- monoclinic HfO2 (P2_1/c), N-on-O substitution, on the O site with 3 Hf neighbours at a mean 2.08 Å, net spin 1 μB at charge 0 and 0 μB at charge -1, in a metastable form at charge -1: HISS (remark: one charge is never the lowest (negative U); such values missed their lab check) vertical emission energy if radiative (electron capture at charge 0) 2.44 eV, vertical photoionization energy (electron release from charge -1) 5.00 eV